Simulation summary

According to PBE, RuNbO4 (Cmmm) (-2.4% biaxial strain in the (001) plane) has a near-Fermi-level density of states (DOS, window half-width ≈ 0.2 eV) of 0.663 states/eV per atom, a spin polarisation near the Fermi level of -21.03 %, a maximum spin magnetic moment on a single atom of 0.278 μB, an E(ε) − E(0) of 6.675 meV per atom and an average in-plane stress (σxx + σyy)/2 (tensile > 0) of -3.437 GPa.